Computed values

amorphous Ga-Zn-O with Ga:Zn = 5:1, O atom (bonded to 3 Ga; 2.87 Å from the defect) at two interstitial H from a split H2 (charge 0; as one H on metal and a hydroxyl; the metals nearest to either H are Ga at 1.6 Å, Ga at 2.4 Å, Ga at 2.5 Å, Zn at 2.8 Å and Ga at 3.0 Å) / HSE06 on r2SCAN geometries (remark: such values missed their lab check; a learned potential made the glass) / quadrupole coupling C_Q of ¹⁷O: 5.30 MHz